Computed values

Calculations on As replacing O (AsO) in α-Al$_{2}$O$_{3}$ in No. 167 (defect charge +5, off-center As resembling an interstitial next to a vacancy, scattering by free carriers excluded, 1e20 defects per cm³, mean over crystal directions) with PBEsol (partly with r²SCAN force constants) + T-matrix and Boltzmann transport (remark: the same calculation in r2SCAN missed its lab check on dopants that give free carriers; the defect's scattering is probably a little low; rough, as an atom is too loosely held to be harmonic) yield a lattice thermal conductivity at 300 K (free paths limited by boundaries to 20 nm) of 8.61 W/(m K), a lattice thermal conductivity at 300 K (free paths limited by boundaries to 100 nm) of 12.2 W/(m K) and a lattice thermal conductivity at 300 K (free paths limited by boundaries to 1000 nm) of 16.0 W/(m K).

With r²SCAN + T-matrix and Boltzmann transport, we obtain for Ga replacing Si (GaSi) in beta-Si$_{3}$N$_{4}$ in No. 176 (q = -1, n$_{def}$ = 1 × 10²⁰ cm⁻³, no scattering by free carriers) (remark: this method missed its lab check on dopants that give free carriers; the defect's scattering is probably a little low; this method makes the pure crystal's conductivity far too high) a lattice thermal conductivity at 300 K (perpendicular to c) of 74.2 W/(m K) and a lattice thermal conductivity at 300 K (along c) of 133 W/(m K).

Calculations on As on Ga's site in beta-Ga2O3 in C2/m (octahedral Ga site, charge +2, no free-carrier scattering, 1e20 defects/cm³, averaged over directions) with PBEsol (partly with r²SCAN force constants) + T-matrix and Boltzmann transport (remark: the same calculation in r2SCAN missed its lab check on dopants that give free carriers) yield a lattice thermal conductivity at 300 K (with only the defect's mass change) of 17.0 W/(m K).

Calculations on Hf on In's site in ZnInGaO4 in R3m (ordered model, charge +1, no free-carrier scattering, 1e20 defects/cm³, averaged over directions) with r²SCAN + T-matrix and Boltzmann transport (remark: this method missed its lab check on dopants that give free carriers; the defect's scattering is probably a little low; the real, disordered material conducts heat much less well) yield a lattice thermal conductivity at 300 K (free paths limited by boundaries to 20 nm) of 5.34 W/(m K), a lattice thermal conductivity at 300 K (free paths limited by boundaries to 100 nm) of 9.32 W/(m K) and a lattice thermal conductivity at 300 K (free paths limited by boundaries to 1000 nm) of 15.4 W/(m K).

With HSE06 (partly with r²SCAN force constants) + T-matrix and Boltzmann transport, we obtain for C replacing Al (CAl) in wurtzite AlN in No. 186 (uncharged, unpaired electrons: 1, C shifted off its ideal site, 1E20 defects per cm³, mean over directions) (remark: the same calculation in r2SCAN missed its lab check; leaves out scattering by the defect's spin or reorientation) a lattice thermal conductivity at 300 K (with only the defect's mass change) of 297 W/(m K) and a lattice thermal conductivity at 300 K (with only the defect's force-constant change) of 185 W/(m K).

With r²SCAN + T-matrix and Boltzmann transport, we obtain for Ta replacing C (TaC) in 4H-SiC in No. 186 (4H phase, Ta displaced from the quasi-cubic C site on relaxation, +1 charge state, 1×10²⁰ defects per cm³, without phonon-electron scattering, isotropic average) (remark: this method missed its lab check on dopants that give free carriers; the defect's scattering is probably a little low) a lattice thermal conductivity at 300 K (with only the defect's force-constant change) of 197 W/(m K).

Calculations on Ag replacing Ga (AgGa) in wurtzite GaN (q = -2, n$_{def}$ = 1 × 10²⁰ cm⁻³, no scattering by free carriers) with HSE06 (partly with r²SCAN force constants) + T-matrix and Boltzmann transport (remark: the same calculation in r2SCAN missed its lab check on dopants that give free carriers; the defect's scattering is probably a little low) yield a lattice thermal conductivity at 300 K (perpendicular to c) of 97.6 W/(m K) and a lattice thermal conductivity at 300 K (along c) of 92.8 W/(m K).

With r²SCAN + T-matrix and Boltzmann transport, we obtain for H replacing P (HP) in ZB InP (charge q = 0, off-site relaxation of H, quasi-interstitial beside the vacant site) (remark: this method missed its lab check) a lattice thermal conductivity at 300 K (1e17 defects/cm³) of 63.4 W/(m K), a lattice thermal conductivity at 300 K (1e18 defects/cm³) of 57.7 W/(m K), a lattice thermal conductivity at 300 K (1e19 defects/cm³) of 38.2 W/(m K), a lattice thermal conductivity at 300 K (1e20 defects/cm³) of 17.5 W/(m K) and a lattice thermal conductivity at 300 K (1e21 defects/cm³) of 7.19 W/(m K).

Calculations on As on P's site in zinc-blende GaP in F-43m (neutral) with PBEsol (partly with r²SCAN force constants) + T-matrix and Boltzmann transport (remark: the same calculation in r2SCAN missed its lab check) yield a lattice thermal conductivity at 300 K (1e17 defects/cm³) of 96.8 W/(m K), a lattice thermal conductivity at 300 K (1e18 defects/cm³) of 95.9 W/(m K), a lattice thermal conductivity at 300 K (1e19 defects/cm³) of 88.3 W/(m K), a lattice thermal conductivity at 300 K (1e20 defects/cm³) of 60.3 W/(m K) and a lattice thermal conductivity at 300 K (1e21 defects/cm³) of 29.1 W/(m K).

With HSE06 (partly with r²SCAN force constants) + T-matrix and Boltzmann transport, we obtain for interstitial Li in C in Fd-3m (charge +1, no free-carrier scattering, 1e20 defects/cm³) (remark: the same calculation in r2SCAN missed its lab check on dopants that give free carriers; from a small supercell, whose images affect the defect strongly) a lattice thermal conductivity at 300 K (free paths limited by boundaries to 20 nm) of 70.7 W/(m K), a lattice thermal conductivity at 300 K (free paths limited by boundaries to 100 nm) of 236 W/(m K) and a lattice thermal conductivity at 300 K (free paths limited by boundaries to 1000 nm) of 705 W/(m K).

Calculations on Rh replacing Mg (RhMg) in MgO in No. 225 (+1 charge state, excluding phonon scattering by free carriers) with HSE06 (partly with r²SCAN force constants) + T-matrix and Boltzmann transport (remark: the same calculation in r2SCAN missed its lab check on dopants that give free carriers; the defect's scattering is probably a little low) yield a lattice thermal conductivity at 300 K (1e17 defects/cm³) of 54.8 W/(m K), a lattice thermal conductivity at 300 K (1e18 defects/cm³) of 54.7 W/(m K), a lattice thermal conductivity at 300 K (1e19 defects/cm³) of 53.0 W/(m K), a lattice thermal conductivity at 300 K (1e20 defects/cm³) of 43.1 W/(m K) and a lattice thermal conductivity at 300 K (1e21 defects/cm³) of 21.4 W/(m K).

Calculations on a substitutional Al impurity (AlGe) in diamond-cubic Ge (q = -1, n$_{def}$ = 1 × 10²⁰ cm⁻³, no scattering by free carriers) with HSE06 (partly with r²SCAN force constants) + T-matrix and Boltzmann transport (remark: the same calculation in r2SCAN missed its lab check on dopants that give free carriers) yield a lattice thermal conductivity at 300 K (free paths limited by boundaries to 20 nm) of 8.09 W/(m K), a lattice thermal conductivity at 300 K (free paths limited by boundaries to 100 nm) of 17.4 W/(m K) and a lattice thermal conductivity at 300 K (free paths limited by boundaries to 1000 nm) of 32.1 W/(m K).

Calculations on Si on B's site in zinc-blende BP in F-43m (charge +1, no free-carrier scattering, 1e20 defects/cm³) with PBEsol (partly with r²SCAN force constants) + T-matrix and Boltzmann transport (remark: the same calculation in r2SCAN missed its lab check on dopants that give free carriers) yield a lattice thermal conductivity at 300 K (free paths limited by boundaries to 20 nm) of 28.1 W/(m K), a lattice thermal conductivity at 300 K (free paths limited by boundaries to 100 nm) of 69.3 W/(m K) and a lattice thermal conductivity at 300 K (free paths limited by boundaries to 1000 nm) of 150 W/(m K).

Calculations on Sb replacing In (SbIn) in bixbyite In$_{2}$O$_{3}$ (In(S$_{6}$) site, q = +2, without phonon-carrier scattering, n$_{def}$ = 1e20 cm⁻³) with HSE06 (partly with r²SCAN force constants) + T-matrix and Boltzmann transport (remark: the same calculation in r2SCAN missed its lab check on dopants that give free carriers; the defect's scattering is probably a little low) yield a lattice thermal conductivity at 300 K (with only the defect's force-constant change) of 12.2 W/(m K).